Simulation summary

Q: What does HSE06 (partly with r2SCAN force constants) + T-matrix and Boltzmann transport give for vanadium on the zinc site in zinc indium gallium oxide ZnInGaO4 (R3m, #160) (ordered structure, charge state +1, 2 unpaired electrons, phonon-carrier scattering neglected, defect concentration 1×10²⁰ cm⁻³, T = 300 K, RTA) (remark: the same calculation in r2SCAN missed its lab check on dopants that give free carriers; the defect's scattering is probably a little low; leaves out scattering by the defect's spin or reorientation; the real, disordered material conducts heat much less well)?
A: The phonon frequency (below which 50% of the heat is carried) is 1.8 THz and the phonon mean free path (below which 50% of the heat is carried) is 170 nm.